First-principles data

1. F diffusion into the Si-terminated C49-TiSi₂(021) surface, axes a < c < b, 1.2 F atoms/nm², from its most stable site on the surface to that up to 2.37 Å deep: RPBE on rescaled rev-vdW-DF2 geometries (remark: not checked against measurements; the real surface would probably be partly covered by its own adatoms) overall energy barrier without zero-point correction 3.33 eV
2. outward diffusive transport of nitrogen at the stepped (211)-oriented Rh surface, 1.4 N atoms/nm², from its most stable site 2.15 to 4.3 Å deep to that up to 2.15 Å deep: rev-vdW-DF2 (remark: this method missed its lab check) overall energy barrier without zero-point correction 1.21 eV, ΔE_ZPE (transition state minus initial state) 0 eV, frequency factor at 300 °C 6.1e+12 s⁻¹
3. hydroxylated α-Al2O3(0001), with 15.3 bridging OH per nm², reaction O-H* + TiCp(NMe2)3 → O-Ti(C5H5)(NMe2)2* + HNMe2 (first ligand exchange), 1.37 nm² cell: HSE06-D3(BJ)//r2SCAN+rVV10 (remark: r2SCAN+rVV10 missed its lab check on barriers; a lower path may exist; includes a rearrangement after desorption) overall barrier for reaction and desorption, taken as the largest uphill energy difference from any earlier to any later state 1.56 eV
4. amorphous Si2N2O with 1.7 NH2, 3.4 OH and 3.4 NH per nm², etch step (*N)(*O)2Si(NH2) + HF(g) + NH3(g) → (*N)(*O)SiF(NH2) + *OH + NH3(g) (HF breaking the Si-O back bond, with NH3 as the proton's relay), at the Si that starts bonded to O at 1.63, O at 1.64, N at 1.71 and N at 1.72 Å, whose 1.63 Å bond breaks, 1.18 nm² cell: r2SCAN+rVV10 (remark: this method missed its lab check on barriers; a better way to the gas may need less; a higher saddle may lie on the way; a proton is already shared or passed in the adsorbed state; its edge-sharing tetrahedra may be unusually reactive; one patch of a glass that a learned potential made; one site of one small amorphous model; other bonds change too; the saddle covers only a later part of the step; the surface is metastable, as it has a lower form) overall reaction barrier, taken as the greatest climb from any state to a later one on the energy profile including desorption 1.36 eV
5. α-cristobalite SiO₂(101) with 4.9 NH₂ per nm², etch step (*O)SiF3 + HF(g) + NH3(g) → *OH + NH3(g) + SiF4(g) (HF breaking the last Si-O back bond, with NH3 as the proton's relay; once the site has reacted with 2 HF), 1.63 nm² cell: HSE06-D3(BJ)//r2SCAN+rVV10 with a ωB97M-V cluster correction (remark: r2SCAN+rVV10 missed its lab check on barriers; a better way to the gas may need less; the surface is metastable, as it has a lower form) overall reaction barrier, taken as the greatest climb from any state to a later one on the energy profile including desorption 1.78 eV
6. HfF₄(100) slab, ligand transfer F* + BBr3 → Br* + BFBr2, which hands Br to a top Hf atom (originally bonded to 6 F), 1.52 nm² cell: rev-vdW-DF2//r2SCAN+rVV10 (remark: r2SCAN+rVV10 missed its lab check on barriers; a lower path may exist; a more strongly bound state lies off this path) effective barrier including desorption, defined as the largest rise from any state to a later state 0.25 eV
7. (0001) surface of cobalt carrying 1.2 F per nm² on the terrace, etch step *CoF + *F → CoF2(g) (the Co is an adatom, and takes F from the terrace), 0.84 nm² cell: RPBE//r2SCAN+rVV10 (remark: not checked against measurements; its electronic state is in doubt; the open-shell product is less sure) effective barrier including desorption, defined as the largest rise from any state to a later state 1.78 eV
8. β-phase Ga₂O₃(010) surface after hydroxylation, with areal densities of 5.8 nm⁻² for terminal OH and 5.8 nm⁻² for bridging OH, reaction O-H* + Ga(acac)3 → O-Ga(acac)2* + Hacac (first ligand exchange), 1.37 nm² cell: ωB97M-V//r2SCAN+rVV10 (remark: r2SCAN+rVV10 missed its lab check on barriers; the path ends above the lowest product, and the step's own rise may be far lower) energetic span of the reaction path, desorption included (largest rise from any state to a later one) 1.42 eV
9. inward migration of boron at the Al/Ru-terminated (110) surface of RuAl, 1.3 B atoms/nm², from its most stable site up to 2.15 Å deep to that 2.15 to 4.3 Å deep: r2SCAN+rVV10 on rescaled rev-vdW-DF2 geometries (remark: not checked against measurements; the slab may have a lower magnetic state) overall energy barrier without zero-point correction 1.45 eV
10. ScF3(100) at its fivefold site, ligand transfer F* + HI → I* + HF, which hands I to a top Sc atom (originally bonded to 5 F), 1.62 nm² cell: HSE06-D3(BJ)//r2SCAN+rVV10 (remark: r2SCAN+rVV10 missed its lab check on barriers; a barrierless path may exist; a higher saddle may lie on the way; a more strongly bound state lies off this path; the saddle covers only a later part of the step; the saddle may be that of another motion) effective barrier including desorption, defined as the largest rise from any state to a later state 0.80 eV
11. outward F diffusion at ZrSi₂(021) (Si-terminated), axes c < a < b, 1.6 F atoms/nm², from its most stable site 2.58 to 5.16 Å deep to that up to 2.58 Å deep: rev-vdW-DF2 (remark: not checked against measurements; the saddle leads to a state with a displaced host atom) overall energy barrier without zero-point correction 0.33 eV, ΔE_ZPE (transition state minus initial state) -0.02 eV, frequency factor at 300 °C 5.9e+12 s⁻¹
12. (0001) surface of titanium carrying 3.4 I per nm² on the terrace, etch step *TiI + *I → TiI2(g) (the Ti is an adatom, and takes I from the terrace), 1.19 nm² cell: rev-vdW-DF2//r2SCAN+rVV10 (remark: not checked against measurements; its electronic state is in doubt; r2SCAN+rVV10's magnetism here may be an artefact; the open-shell product is less sure; the saddle may be that of another motion) effective barrier including desorption, defined as the largest rise from any state to a later state 5.58 eV